crystal	space group	functional	result
La₅Ga₄SnSb₁₀	P1, #1	r²SCAN+rVV10	mean Bader atomic volume of lanthanum 23.2 Å³; mean Bader atomic volume of gallium 19.8 Å³; mean Bader atomic volume of tin 26.2 Å³; mean Bader atomic volume of antimony 33.9 Å³
NaAgZn₂Br₆	C2/c, #15	r²SCAN+rVV10	mean Bader atomic volume of sodium 9.7 Å³; mean Bader atomic volume of silver 20.1 Å³; mean Bader atomic volume of zinc 13.9 Å³; mean Bader atomic volume of bromine 36.6 Å³
NaLiTl2Cl4	Imma	r²SCAN+rVV10	mean Bader atomic volume of sodium 9.2 Å³; mean Bader atomic volume of lithium 4.2 Å³; mean Bader atomic volume of thallium 30.1 Å³; mean Bader atomic volume of chlorine 32.3 Å³
La₂IrGa₇	P4̄m2, #115	r2SCAN meta-GGA	mean Bader atomic volume of lanthanum 22.6 Å³; mean Bader atomic volume of iridium 24.6 Å³; mean Bader atomic volume of gallium 18.2 Å³
Y2NiGaGe5	Amm2	r2SCAN meta-GGA	mean Bader atomic volume of yttrium 15.5 Å³; mean Bader atomic volume of nickel 15.0 Å³; mean Bader atomic volume of gallium 16.0 Å³; mean Bader atomic volume of germanium 22.2 Å³
Cs6Au2I3Br	C2/m	r²SCAN+rVV10	mean Bader atomic volume of cesium 41.4 Å³; mean Bader atomic volume of gold 52.4 Å³; mean Bader atomic volume of iodine 63.0 Å³; mean Bader atomic volume of bromine 49.1 Å³
C₁₁H₁₁F₂NO₃	P2₁, #4	r²SCAN+rVV10	mean Bader atomic volume of carbon 9.1 Å³; mean Bader atomic volume of hydrogen 5.7 Å³; mean Bader atomic volume of oxygen 15.9 Å³; mean Bader atomic volume of nitrogen 13.5 Å³; mean Bader atomic volume of fluorine 14.9 Å³
YMnTeO₆	C2/c, #15	r²SCAN+U	mean Bader atomic volume of yttrium 12.9 Å³; mean Bader atomic volume of manganese 7.9 Å³; mean Bader atomic volume of tellurium 8.4 Å³; mean Bader atomic volume of oxygen 13.8 Å³
Sc₃Hf₃TaN₈	R3̄m, #166	r2SCAN meta-GGA	mean Bader atomic volume of scandium 9.0 Å³; mean Bader atomic volume of hafnium 10.8 Å³; mean Bader atomic volume of tantalum 9.5 Å³; mean Bader atomic volume of nitrogen 13.9 Å³
CH9Cl2N5	P21/c	r²SCAN+rVV10	mean Bader atomic volume of carbon 4.4 Å³; mean Bader atomic volume of hydrogen 2.8 Å³; mean Bader atomic volume of nitrogen 13.7 Å³; mean Bader atomic volume of chlorine 33.0 Å³
SrZr4Te8	C2/m	r²SCAN+rVV10	mean Bader atomic volume of strontium 20.8 Å³; mean Bader atomic volume of zirconium 15.4 Å³; mean Bader atomic volume of tellurium 44.7 Å³
Mg₈RhIn₅	I4̄, #82	r2SCAN meta-GGA	mean Bader atomic volume of magnesium 8.3 Å³; mean Bader atomic volume of rhodium 50.3 Å³; mean Bader atomic volume of indium 40.4 Å³
Co₅SiB₂	I4/mcm, #140	r2SCAN meta-GGA	mean Bader atomic volume of cobalt 9.8 Å³; mean Bader atomic volume of silicon 10.8 Å³; mean Bader atomic volume of boron 7.0 Å³
La₈InGa₂	C2/m, #12	r2SCAN meta-GGA	mean Bader atomic volume of lanthanum 30.8 Å³; mean Bader atomic volume of indium 42.5 Å³; mean Bader atomic volume of gallium 34.3 Å³
IrGaB	Cmcm	r2SCAN meta-GGA	mean Bader atomic volume of iridium 17.0 Å³; mean Bader atomic volume of gallium 15.1 Å³; mean Bader atomic volume of boron 5.7 Å³
La2FePdSi4	Amm2	r2SCAN meta-GGA	mean Bader atomic volume of lanthanum 21.4 Å³; mean Bader atomic volume of iron 14.1 Å³; mean Bader atomic volume of palladium 19.4 Å³; mean Bader atomic volume of silicon 19.2 Å³
SrAg₂In₂	I4/mmm, #139	r2SCAN meta-GGA	mean Bader atomic volume of strontium 21.7 Å³; mean Bader atomic volume of silver 26.3 Å³; mean Bader atomic volume of indium 27.7 Å³
MnNpSe₃	Cmcm, #63	r2SCAN meta-GGA	mean Bader atomic volume of manganese 12.1 Å³; mean Bader atomic volume of neptunium 20.2 Å³; mean Bader atomic volume of selenium 27.6 Å³
Mg₄HgI₈	C2/m, #12	r²SCAN+rVV10	mean Bader atomic volume of magnesium 6.5 Å³; mean Bader atomic volume of mercury 46.3 Å³; mean Bader atomic volume of iodine 47.1 Å³
K₂BaCdBiSb	Pmc2₁, #26	r²SCAN+rVV10	mean Bader atomic volume of potassium 24.6 Å³; mean Bader atomic volume of barium 30.0 Å³; mean Bader atomic volume of cadmium 28.5 Å³; mean Bader atomic volume of bismuth 57.6 Å³; mean Bader atomic volume of antimony 50.8 Å³
CeBePuN₃	P2₁/m, #11	r2SCAN meta-GGA	mean Bader atomic volume of cerium 17.5 Å³; mean Bader atomic volume of beryllium 1.6 Å³; mean Bader atomic volume of plutonium 18.1 Å³; mean Bader atomic volume of nitrogen 15.0 Å³
Fe₆CoSi	P4/mmm, #123	r2SCAN meta-GGA	mean Bader atomic volume of iron 11.0 Å³; mean Bader atomic volume of cobalt 11.5 Å³; mean Bader atomic volume of silicon 13.5 Å³
Sr₃PdGa₁₀O₂₀	C2/m, #12	r2SCAN meta-GGA	mean Bader atomic volume of strontium 18.2 Å³; mean Bader atomic volume of palladium 10.8 Å³; mean Bader atomic volume of gallium 8.4 Å³; mean Bader atomic volume of oxygen 14.5 Å³
Ti₂CrCoRh₂Al₂	P4̄m2, #115	r2SCAN meta-GGA	mean Bader atomic volume of titanium 9.4 Å³; mean Bader atomic volume of chromium 13.9 Å³; mean Bader atomic volume of cobalt 15.2 Å³; mean Bader atomic volume of rhodium 23.5 Å³; mean Bader atomic volume of aluminum 7.4 Å³
MgPt₂Zn₂Ga₂	R3̄m, #166	r2SCAN meta-GGA	mean Bader atomic volume of magnesium 5.4 Å³; mean Bader atomic volume of platinum 24.3 Å³; mean Bader atomic volume of zinc 13.7 Å³; mean Bader atomic volume of gallium 14.9 Å³
Nb₂Rh₂InBi	I4̄2d, #122	r2SCAN meta-GGA	mean Bader atomic volume of niobium 16.3 Å³; mean Bader atomic volume of rhodium 21.5 Å³; mean Bader atomic volume of indium 20.2 Å³; mean Bader atomic volume of bismuth 24.8 Å³
Nb₃Mo₃B₄	Amm2, #38	r2SCAN meta-GGA	mean Bader atomic volume of niobium 12.2 Å³; mean Bader atomic volume of molybdenum 14.3 Å³; mean Bader atomic volume of boron 10.2 Å³
ZrNb₂Al₅	I4/mmm, #139	r2SCAN meta-GGA	mean Bader atomic volume of zirconium 16.7 Å³; mean Bader atomic volume of niobium 18.3 Å³; mean Bader atomic volume of aluminum 16.5 Å³
Sc₂Rh₂Zn	Immm, #71	r2SCAN meta-GGA	mean Bader atomic volume of scandium 11.2 Å³; mean Bader atomic volume of rhodium 24.1 Å³; mean Bader atomic volume of zinc 15.8 Å³
SiH₄Te	Amm2, #38	r²SCAN+rVV10	mean Bader atomic volume of silicon 10.8 Å³; mean Bader atomic volume of hydrogen 11.4 Å³; mean Bader atomic volume of tellurium 48.1 Å³
MgZnMnF₆	P3̄1c, #163	r²SCAN+U	mean Bader atomic volume of magnesium 4.4 Å³; mean Bader atomic volume of zinc 8.5 Å³; mean Bader atomic volume of manganese 10.2 Å³; mean Bader atomic volume of fluorine 13.7 Å³
YPdIn₆	P4/mmm, #123	r2SCAN meta-GGA	mean Bader atomic volume of yttrium 21.0 Å³; mean Bader atomic volume of palladium 21.5 Å³; mean Bader atomic volume of indium 25.7 Å³